{"compound": "bare α-Al2O3(0001)", "system": "C atom (in C4H10Ga; bonded to 3 H and C; C-C 1.54 Å) of reacted GaEt3 (split into C4H10Ga (on Al and O) and C2H5 (on Al)), coverage 0.73 per nm²", "method": "r²SCAN ΔSCF on r²SCAN+rVV10 geometries", "remark": "its lab check passed, but had no case like this; other products may be lower", "core-level C 1s binding energy (from the vacuum level of the adsorbate-free surface, calibrated to one measured line) [eV]": 290.00}
{"compound": "dehydrated amorphous SiO2 with strained, exposed Si sites and 1.4 free OH/nm²", "system": "C atom (in C2H6Al; bonded to 3 H and Al; one of 2 alike) of reacted AlMe3 (split into C2H6Al (on O) and CH3 (on Si)), adsorbate coverage of 0.69 per nm²", "method": "r²SCAN ΔSCF on r²SCAN+rVV10 geometries", "remark": "its lab check passed, but had no case like this; one small patch, and a learned potential made the glass; the surface is metastable, as it has a lower form; other products may be lower", "core-level C 1s binding energy (from the vacuum level of the adsorbate-free surface, calibrated to one measured line) [eV]": 288.93}
{"compound": "amorphous HfO2 with 6.7 OH groups/nm²", "system": "C atom (bonded to 2 H, C and Al; one of 3 alike) of intact adsorbed AlEt3, adsorbate coverage of 0.84 per nm²", "method": "PBEsol ΔSCF on r²SCAN+rVV10 geometries", "remark": "its lab check passed, but had no case like this; one small patch, and a learned potential made the glass", "core-level C 1s binding energy (from the vacuum level of the adsorbate-free surface, calibrated to one measured line) [eV]": 287.56}
{"compound": "pristine NiAl (110) facet", "system": "C atom (bonded to H and 2 C; one of 4 alike) of intact adsorbed benzotriazole, adsorbate coverage of 1.08 per nm²", "method": "PBEsol ΔSCF on r²SCAN+rVV10 geometries", "remark": "its lab check passed, but had no case like this", "core-level C 1s binding energy (from the Fermi level, calibrated to one measured line) [eV]": 284.56}
{"compound": "hydrogen-passivated Si0.5Ge0.5(100)-2×1 surface (one H on each dimer atom)", "system": "C atom (in C4H12HfO4; bonded to 3 H and O; C-O 1.40 Å; one of 3 alike) of reacted Hf(OMe)4 (inserted into a surface Ge-Si bond), adsorbate coverage of 0.82 per nm²", "method": "PBEsol ΔSCF on r²SCAN+rVV10 geometries", "remark": "its lab check passed, but had no case like this; one random arrangement of the alloy; other products may be lower", "core-level C 1s binding energy (from the vacuum level of the adsorbate-free surface, calibrated to one measured line) [eV]": 291.14}
{"compound": "pristine Ru(0001)", "system": "C atom (in CH3Al; bonded to 3 H and Al) of reacted AlMe3 (split into CH3Al (on Ru) and 2 × CH3 (on Ru)), adsorbate coverage of 0.99 per nm²", "method": "r²SCAN ΔSCF on r²SCAN+rVV10 geometries", "remark": "its lab check passed, but had no case like this; other products may be lower", "core-level C 1s binding energy (from the Fermi level, calibrated to one measured line) [eV]": 283.50}
{"compound": "gaseous dicarbonyl(cyclopentadienyl)(ethyl)ruthenium (RuCpEt(CO)2)", "system": "C atom (bonded to 3 H and C), isolated molecule", "method": "r²SCAN ΔSCF on r²SCAN+rVV10 geometries", "remark": "its lab check passed, but lacked some of these elements", "core-level C 1s binding energy (from the vacuum level, calibrated to one measured line) [eV]": 290.13, "core-level C 1s binding-energy shift (relative to C bonded to 4 H in gaseous CH4) [eV]": -0.71, "initial-state part of the C 1s shift (relative to C bonded to 4 H in gaseous CH4) [eV]": 0.19, "final-state (screening) part of the C 1s shift (relative to C bonded to 4 H in gaseous CH4) [eV]": -0.90}
{"compound": "bare RuAl(110)", "system": "C atom (in C11H22HfN3; bonded to 3 H and N; one of 6 alike) of reacted HfCp(NMe2)3 (split into C11H22HfN3 (on Al and Ru) and H (on Ru)), coverage 1.00 per nm²", "method": "r²SCAN ΔSCF on r²SCAN+rVV10 geometries", "remark": "its lab check passed, but had no case like this; other products may be lower", "core-level C 1s binding energy (from the Fermi level, calibrated to one measured line) [eV]": 285.22}
{"compound": "bare Mo(110)", "system": "C atom (bonded to 3 H and S) of intact adsorbed MeSH, coverage 0.89 per nm²", "method": "r²SCAN ΔSCF on r²SCAN+rVV10 geometries", "remark": "its lab check passed, but had no case like this; at best metastable, as a reacted form is lower", "core-level C 1s binding energy (from the Fermi level, calibrated to one measured line) [eV]": 285.09}
{"compound": "pristine TiN (100) facet", "system": "C atom (in C4H12NSi; bonded to 3 H and N; one of 2 alike) of the adsorbed product of the step SiMe2(NMe2)2 → SiMe2(NMe2)* + NMe2*, adsorbate coverage of 0.86 per nm²", "method": "RPBE ΔSCF on r²SCAN+rVV10 geometries", "remark": "its lab check passed, but had no case like this; the product may have lower forms; the hole is probably overscreened in this small cell", "core-level C 1s binding energy (from the Fermi level, calibrated to one measured line) [eV]": 286.38}
{"compound": "pristine Ir(111)", "system": "C atom (in C6H5CoO; bonded to O and Co, and to Ir of the surface) of the adsorbed product of the step CoCp(CO)2 → Co(C5H5)(CO)* + CO*, adsorbate coverage of 0.98 per nm²", "method": "PBEsol ΔSCF on r²SCAN+rVV10 geometries", "remark": "its lab check passed, but had no case like this; the product may have lower forms", "core-level C 1s binding energy (from the Fermi level, calibrated to one measured line) [eV]": 285.74}
{"compound": "bare monoclinic ZrO2(-111)", "system": "C atom (in C3H9Si; bonded to 3 H and Si; one of 3 alike) of the adsorbed product of the step SiMe3(NMe2) → SiMe3* + NMe2*, coverage 0.75 per nm²", "method": "HSE06 ΔSCF on r²SCAN+rVV10 geometries", "remark": "its lab check passed, but had no case like this; the product may have lower forms", "core-level C 1s binding energy (from the vacuum level of the adsorbate-free surface, calibrated to one measured line) [eV]": 289.43}
{"compound": "pristine β-Si3N4(0001)", "system": "C atom (in C2H5O; bonded to 3 H and C) of reacted EtOH (split into C2H5O (on Si) and H (on N)), adsorbate coverage of 0.67 per nm²", "method": "PBEsol ΔSCF on r²SCAN+rVV10 geometries", "remark": "its lab check passed, but had no case like this; the surface is metastable, as it has a lower form; other products may be lower", "core-level C 1s binding energy (from the vacuum level of the adsorbate-free surface, calibrated to one measured line) [eV]": 289.99}
{"compound": "hydrogen-passivated Si(100)-2×1 surface with a single H on every dimer atom", "system": "C atom (in C2H6Al; bonded to 3 H and Al; one of 2 alike) of the adsorbed product of the step Si-H* + AlMe3 → Si-AlMe2* + CH4, adsorbate coverage of 0.85 per nm²", "method": "r²SCAN ΔSCF on r²SCAN+rVV10 geometries", "remark": "its lab check passed, but had no case like this; the product may have lower forms", "core-level C 1s binding energy (from the vacuum level of the adsorbate-free surface, calibrated to one measured line) [eV]": 288.52}
{"compound": "bare Co(0001)", "system": "C atom (bonded to O and 2 C, and to Co of the surface; one of 2 alike) of intact adsorbed acetylacetone (enol), coverage 1.19 per nm²", "method": "r²SCAN ΔSCF on r²SCAN+rVV10 geometries", "remark": "its lab check passed, but had no case like this", "core-level C 1s binding energy (from the Fermi level, calibrated to one measured line) [eV]": 285.33}
{"compound": "gaseous (tert-butylimido)tris(dimethylamido)tantalum (Ta(NtBu)(NMe2)3)", "system": "C atom (bonded to 3 H and C; one of 3 alike), isolated molecule", "method": "r²SCAN ΔSCF on r²SCAN+rVV10 geometries", "remark": "its lab check passed, but lacked some of these elements", "core-level C 1s binding energy (from the vacuum level, calibrated to one measured line) [eV]": 289.76, "core-level C 1s binding-energy shift (relative to C bonded to 4 H in gaseous CH4) [eV]": -1.08, "initial-state part of the C 1s shift (relative to C bonded to 4 H in gaseous CH4) [eV]": -0.04, "final-state (screening) part of the C 1s shift (relative to C bonded to 4 H in gaseous CH4) [eV]": -1.04}
{"compound": "pristine W(110)", "system": "C atom (bonded to H, 2 C and Ru, and to W of the surface) of intact adsorbed RuCp2, adsorbate coverage of 0.88 per nm²", "method": "PBEsol ΔSCF on r²SCAN+rVV10 geometries", "remark": "its lab check passed, but had no case like this; partly dissociated, with a bond stretched by over 18%", "core-level C 1s binding energy (from the Fermi level, calibrated to one measured line) [eV]": 284.74}
{"compound": "bare, unpassivated amorphous InGaZnO4", "system": "C atom (bonded to O and W; one of 5 alike) of intact adsorbed W(CO)6, adsorbate coverage of 0.86 per nm²", "method": "PBEsol ΔSCF on r²SCAN+rVV10 geometries", "remark": "its lab check passed, but had no case like this; one small patch, and a learned potential made the glass; a bond of the surface opens; less sure, as electrons probably drifted into a level that the hole pulls down", "core-level C 1s binding energy (from the vacuum level of the adsorbate-free surface, calibrated to one measured line) [eV]": 293.02}
{"compound": "gaseous trimethoxy(propyl)silane (Si(nPr)(OMe)3)", "system": "C atom (bonded to 2 H and 2 C), isolated gas-phase molecule", "method": "RPBE ΔSCF on r²SCAN+rVV10 geometries", "core-level C 1s binding energy (from the vacuum level, calibrated to one measured line) [eV]": 290.52, "core-level C 1s binding-energy shift (relative to C bonded to 4 H in gaseous CH4) [eV]": -0.32}
{"compound": "bare anatase TiO2(101)", "system": "C atom (in C5HF6O2; bonded to O and 2 C; one of 2 alike) of reacted hexafluoroacetylacetone (enol) (split into C5HF6O2 (on Ti) and H (on O)), coverage 0.86 per nm²", "method": "HSE06 ΔSCF on r²SCAN+rVV10 geometries", "remark": "its lab check passed, but had no case like this; other products may be lower; less sure, as electrons probably drifted into a level that the hole pulls down", "core-level C 1s binding energy (from the vacuum level of the adsorbate-free surface, calibrated to one measured line) [eV]": 293.17}
{"compound": "gaseous trimethylborane (BMe3)", "system": "C atom (bonded to 3 H and B; one of 3 alike), isolated gas-phase molecule", "method": "RPBE ΔSCF on r²SCAN+rVV10 geometries", "core-level C 1s binding energy (from the vacuum level, calibrated to one measured line) [eV]": 289.88, "core-level C 1s binding-energy shift (relative to C bonded to 4 H in gaseous CH4) [eV]": -0.96}
{"compound": "gaseous tris(tert-butyl)aluminium (Al(tBu)3)", "system": "C atom (bonded to 3 C and Al; one of 3 alike), isolated gas-phase molecule", "method": "r²SCAN ΔSCF on r²SCAN+rVV10 geometries", "remark": "its lab check passed, but lacked some of these elements", "core-level C 1s binding energy (from the vacuum level, calibrated to one measured line) [eV]": 289.39, "core-level C 1s binding-energy shift (relative to C bonded to 4 H in gaseous CH4) [eV]": -1.45, "initial-state part of the C 1s shift (relative to C bonded to 4 H in gaseous CH4) [eV]": 0.26, "final-state (screening) part of the C 1s shift (relative to C bonded to 4 H in gaseous CH4) [eV]": -1.71}
{"compound": "gaseous bis(ethylcyclopentadienyl)magnesium (Mg(EtCp)2)", "system": "C atom (bonded to 3 C and Mg; one of 2 alike), isolated gas-phase molecule", "method": "PBEsol ΔSCF on r²SCAN+rVV10 geometries", "remark": "its lab check passed, but lacked some of these elements", "core-level C 1s binding energy (from the vacuum level, calibrated to one measured line) [eV]": 289.95, "core-level C 1s binding-energy shift (relative to C bonded to 4 H in gaseous CH4) [eV]": -0.89}
{"compound": "gaseous 2,4-dimethyl-1,3-pentadiene (Hdmpd)", "system": "C atom (bonded to 3 C; the higher in binding energy of 2 such), isolated gas-phase molecule", "method": "HSE06 ΔSCF on r²SCAN+rVV10 geometries", "core-level C 1s binding energy (from the vacuum level, calibrated to one measured line) [eV]": 290.54, "core-level C 1s binding-energy shift (relative to C bonded to 4 H in gaseous CH4) [eV]": -0.30}
{"compound": "gaseous (diethylamino)trimethylsilane (SiMe3(NEt2))", "system": "C atom (bonded to 3 H and Si; one of 3 alike), isolated gas-phase molecule", "method": "RPBE ΔSCF on r²SCAN+rVV10 geometries", "core-level C 1s binding energy (from the vacuum level, calibrated to one measured line) [eV]": 289.53, "core-level C 1s binding-energy shift (relative to C bonded to 4 H in gaseous CH4) [eV]": -1.31}
{"compound": "bare CoSi2(111), ending in a Si-Co-Si trilayer", "system": "C atom (in C2H5; bonded to 2 H and C, and to Si of the surface) of reacted ZnEt2 (split into C2H5Zn (on Co and Si) and C2H5 (on Si)), coverage 0.91 per nm²", "method": "r²SCAN ΔSCF on r²SCAN+rVV10 geometries", "remark": "its lab check passed, but had no case like this; other products may be lower", "core-level C 1s binding energy (from the Fermi level, calibrated to one measured line) [eV]": 283.25}
{"compound": "bare C54-TiSi2(001)", "system": "C atom (in C2H6N; bonded to 3 H and N; one of 6 alike) of reacted Sn(NMe2)4 (split into C2H6NSn (on Si and Ti), 2 × C2H6N (on Ti) and C2H6N (on Si)), coverage 0.64 per nm²", "method": "PBEsol ΔSCF on r²SCAN+rVV10 geometries", "remark": "its lab check passed, but had no case like this; the thin slab distorts; the surface is metastable, as it has a lower form; other products may be lower", "core-level C 1s binding energy (from the Fermi level, calibrated to one measured line) [eV]": 285.44}